- c-Si, Pt–Zn complex (Pt_Si–Zn_Si), charge -1, spin 1/2, about Cs symmetry, nucleus: Si with 4 Si at 2.36 Å, 5.99 Å from the atom with the most spin, mean of 2 alike: HSE06 (remark: sensitive to the k-mesh; the isotropic part lacks core polarization) smallest-magnitude principal value of the ²⁹Si hyperfine tensor -14.9 MHz, intermediate-magnitude principal value of the ²⁹Si hyperfine tensor -15.3 MHz, ²⁹Si HF tensor principal value Aii (largest in magnitude) -21.6 MHz
- 4H-SiC in P63mc, B on Si's site next to vanadium (V, which isn't a vacancy) on Si's site, 4H polytype, charge -1, spin 1/2, on the hexagonal site of Si and the quasi-cubic site of Si, about C1 symmetry, nucleus: Si with 4 C at 1.86 to 1.89 Å, 3.09 Å from the atom with the most spin: HSE06 (remark: the isotropic part lacks core polarization) smallest-magnitude principal value of the ²⁹Si hyperfine tensor -28.2 MHz, intermediate-magnitude principal value of the ²⁹Si hyperfine tensor -28.6 MHz, ²⁹Si HF tensor principal value Aii (largest in magnitude) -33.4 MHz